Within PBEsol, Ag4AlGa3Se8 (space group C2) is found to have a formation energy of -0.45 eV/atom.
Within TASK, Bi2TeO6 (space group Aea2, orthorhombic) is found to have a calculated smallest direct gap of 2.381 eV.
the Mo-Ru-Cu compound Mo3Ru2Cu3 (space group R32, rhombohedral) was studied in MACE-MPA-0 (machine-learned potential), where its elastic constant C44 equals 80.69 GPa, its Poisson's ratio (Hill average) equals 0.386, its longitudinal speed of sound in a polycrystal equals 5.644 km/s, its transverse speed of sound in a polycrystal equals 2.431 km/s and its elastic Debye temperature equals 338.4 K.
Within HSE06, the barium niobium oxide Ba2Nb5O9 (space group P4/mmm, tetragonal) is found to have a calculated band gap of 0.00 eV.